Computed values

[a mean-field microkinetic model on RPBE//rev-vdW-DF2 (worse than guessing on published processes)] ABC-type thermal ALD of Rh on Rh(211) (A = [RhCl(CO)2]2, B = O3, C = H2), doses: 10 Pa for 2 s then 100 Pa for 10 s then 100 Pa for 10 s, with 5 s purges (remark: this model missed its lab check; every site acts as a step edge in the model; the model has no sink for the precursor's carbon, so any that stays limits growth; unlimited, CVD-like growth from an endless supply of gas): net growth per cycle of rhodium at a deposition temperature of 200 °C = 13 atoms/nm², net growth per cycle of rhodium at a deposition temperature of 300 °C = 1100 atoms/nm²